DFT results

## MgTiIrGa (F-43m)
r²SCAN results
cell volume per atom: 15 Å3/atom

## L12 Cu3Al (Pm-3m)
PET-OMAD-S (machine-learned potential) results
G_Hill: 51.24 GPa
E_VRH: 136.6 GPa
elastic stiffness constant C11: 164.5 GPa
elastic stiffness constant C12: 122.6 GPa
elastic stiffness constant C44: 91.79 GPa
Hill-averaged Poisson ratio: 0.333
measured: Cu3Al (bcc, Im-3m): Young's modulus = 81.4 GPa (polycrystal, 873 K)

## monoclinic ordered AlP0.25As0.75 (Pm)
GFN1-xTB (tight binding) results
remark: without LO-TO splitting
highest Γ-point phonon frequency: 398 1/cm

## tetragonal ordered Hf0.5Zr0.5Zn (P4mm)
r²SCAN results
ρλ figure of merit for basal-plane transport: 10.33 10⁻¹⁶ Ω m²
ρλ along the c-axis: 26.68 10⁻¹⁶ Ω m²

## trigonal Al6N5P (P31m), +2.4% biaxial strain in the (0001) plane
r²SCAN results
lowest Γ-point phonon frequency excluding acoustic modes (imaginary reported as negative): 214.2 1/cm
average κL at 300 K: 54.30 W/(m·K)
lattice thermal conductivity κ⊥ (normal to c) at 300 K: 50.56 W/(m·K)
lattice thermal conductivity parallel to c (300 K): 61.78 W/(m·K)
Tr(κL)/3 at 300 K with zero isotopic mass variance: 54.32 W/(m·K)

## tetragonal GeMgS4Zn (I-4)
r²SCAN results
electron band mass: 0.33 m_e

## cubic ordered FeSi0.25Ge0.75 (Im-3m)
HSE06 results
transverse wave speed cT in a polycrystalline solid: 2.157 km s⁻¹
Debye temperature from elastic wave velocities: 326.9 K

## orthorhombic AlLa2Pt2 (Immm)
MACE-MPA-0 (machine-learned potential) results
cell volume per atom: 23 Å3/atom

## trigonal Cd4HgTe6Zn (P3m1)
HSE06 results
remark: without LO-TO splitting
highest Γ-point phonon frequency: 180 1/cm

## tetragonal HfNbO4 (I-4m2), at 4 GPa
HSE06 results
DOS within ~0.2 eV of EF: 0.434 states/eV per atom

## Y3ZrSn2 (P-4m2), on the lattice of Sc3ZrSn2
HSE06 results
DOS within ~0.2 eV of EF: 0.648 states/eV per atom

## cubic Ru3Ti (Pm-3m)
LDA results
DOS within ~0.2 eV of EF: 1.115 states/eV per atom
average band velocity magnitude at EF: 4.463 10⁵ m/s

## rhombohedral CoFeO3 (R3c), on the lattice of TiFeO3
MS1 results
largest single-site spin moment (m_max): 3.976 μB

## IBr3 (P-1), at 3 GPa
HSE06+D3 results
cell length a: 5.425 Å
lattice constant b: 5.799 Å
unit-cell edge length c: 8.393 Å
density: 5.045 g cm⁻³
mean nearest-neighbor separation: 2.587 Å
shortest Br nearest-neighbour distance: 2.496 Å

## MgMnSi (P4/nmm)
rSCAN results
remark: not the ground state
total magnetic moment per atom: 0.8 Bohr magnetons per atom

## tetragonal AgCu2I4 (P-42m), +1.2% biaxial strain in the (001) plane
GFN1-xTB (tight binding) results
E_strained − E_unstrained: 0.904 meV per atom
⟨σ∥⟩ (tension positive): 0.334 GPa

## tetragonal GaN4PZn2 (I-4), +3% biaxial strain in the (001) plane
LDA results
cell volume per atom: 11 Å3/atom

## cubic ordered Mg0.25Zn0.75Se (P-43m), on the lattice of MgZn3S4
r²SCAN results
calculated Eg: 2.8 eV

## Al2CO (P-4m2)
PET-OMat-S (machine-learned potential) results
bulk elastic modulus: 150 GPa

## ScSF (P4/nmm)
PBEsol results
cell volume per atom: 13 Å3/atom

## Ru4Zn3NiP4 (P-43m)
SevenNet-0 (machine-learned potential) results
cell volume per atom: 14 Å3/atom

## hexagonal CaGa2 (P63/mmc)
LDA results
calculated Eg: 0.0 eV

## cubic CrGaMn2 (Fm-3m)
r2SCAN+SOC results
remark: doubtful: the run may have ended in a false, metastable or unconverged electronic or spin state
DOS within ~0.2 eV of EF: 0.860 states/eV per atom
largest single-site spin moment (m_max): 3.819 μB
max. abs. orbital moment on a single atom: 0.021 μB

## orthorhombic AlGaNSb (Pmn21)
r²SCAN results
remark: doubtful: it relaxed to a cell whose proportions differ from the given one's by over 8%
lowest Γ-point phonon frequency excluding acoustic modes (imaginary reported as negative): 31.52 1/cm